Computed values

the [Ir(OH)$_{2}$(H$_{2}$O)$_{4}$]²⁺ complex in water (octahedral, doublet) was studied in ωB97M-V/SMD//B3LYP-D4 with no outer waters, where its Ir IAO atomic charge equals 1.70 e, its mean IAO charge of the aqua ligands equals 0.25 e, its average net charge per OH⁻ ligand from IAO population analysis equals -0.36 e, its net atomic charge of the most positive H from IAO population analysis equals 0.461 e and its atomic spin population of iridium equals 0.68.